Task: estimate the r2SCAN result for Y3NbRu4 (space group P4/mmm, tetragonal).
Answer: lattice constant a 3.303 Å, lattice constant c 13.58 Å, density 8.566 g/cm³, mean distance to the nearest neighbour 2.832 Å and shortest distance between two atoms 2.751 Å

Q: What does optB88-vdW give for a (110)-oriented film of Pd3In2Sb (thickness ≈ 12 Å, indices referred to the ordered cell, Ga substituted for the outermost In)?
A: The density of states within about 0.2 eV of the Fermi level is 0.468 states/eV per atom.

Task: estimate the r2SCAN result for the SnGe3C2(11-20) surface (space group P3m1, trigonal) (d_slab = 3.6 Å).
Answer: surface energy 0.84 J/m²

Q: What does PBEsol give for neutral Sr_{i} in SrIr2Zn (space group R-3m, rhombohedral) (relative to the pure elements, supercell of 32 atoms)?
A: The formation energy is 0.49 eV.

Task: estimate the PBEsol result for neutral Zr_{Nb} in Zr4TiNbN6 (space group P3m1, trigonal) (supercell size: 48 atoms).
Answer: density of states within about 0.4 eV of the Fermi level 0.355 states/eV per atom

Q: What does HSE06 give for a (001)-oriented film of Y2Sb (approx. thickness 8 Å, Lu instead of the outermost Y)?
A: The density of states within about 0.2 eV of the Fermi level is 0.662 states/eV per atom.

Task: estimate the PET-MAD-S 1.6 (machine-learned potential) result for LaRuPdSi2 (space group I-4m2).
Answer: shear modulus (Hill average) 60.37 GPa, Young's modulus (Hill average) 151.7 GPa, elastic constant C11 203.6 GPa, elastic constant C12 93.81 GPa, elastic constant C13 73.27 GPa and elastic constant C33 108.3 GPa

Task: estimate the LDA result for neutral Vac_{O} (site 6 of 7) in rubidium hexatitanate (Rb2Ti6O13) (space group C2/m, monoclinic) (supercell size: 42 atoms).
Answer: theoretical widest gap near the Fermi level 2.071 eV and theoretical gap between filled and empty levels 0.486 eV

Q: What does LDA give for the K3Cl2I(11-20) surface (space group P-3m1, trigonal) (d_slab = 11.4 Å)?
A: The theoretical smallest direct gap is 3.307 eV.

Q: What does PBEsol give for neutral Vac_{Ge} in CaPdPtGe2 (space group I-4m2, tetragonal) (supercell size: 25 atoms)?
A: The density of states within about 0.4 eV of the Fermi level is 0.438 states/eV per atom.

Q: What does HSE06 give for Cd5CuZnSTe6 (space group P1, triclinic) (two solute atoms near each other) (remark: doubtful: it includes the strain energy of another functional's geometry)?
A: The interaction energy of the pair (negative for attraction) is -0.093 eV.

Q: What does HSE06 give for Te_{Cl} (site 1 of 2) in Cs4AuHCl2 (space group P2/m, monoclinic) (1 out of 8)?
A: The substitution energy is 3.12 eV.

Task: estimate the r2SCAN result for Ta8Ga2AlGeC4 (space group Imm2).
Answer: density of states within about 0.4 eV of the Fermi level 0.362 states/eV per atom and energy of mixing from Ta4GaAlC2 and Ta4GaGeC2 in the P-6m2 structure 13.07 meV/atom

Q: What does r2SCAN give for the (0001) surface plane of manganese(II) nitride (Mn3N2) (space group R-3c, rhombohedral) (d_slab = 6.8 Å)?
A: The net magnetic moment is 1.48 μB per atom.

Q: What does PBEsol+SOC give for RuCo2Ni2RhAl6 (space group Pmm2, orthorhombic)?
A: The net magnetic moment is 0.06 μB per atom.

Task: estimate the r2SCAN+SOC result for InGa4As2Sb3 (space group R3m).
Answer: density of states within about 0.2 eV of the Fermi level 0.016 states/eV per atom